According to r2SCAN meta-GGA, Cu_i in cubic nickel disilicide (NiSi2) (Fm-3m) has a Cu Bader charge of 0.13 e, a magnetic moment on the Cu atom of 0 μ_B, an Ω_rel of 10.9 Å^3, a nearest Cu–Si separation of 2.44 Å and a nearest Cu–Ni separation of 2.69 Å.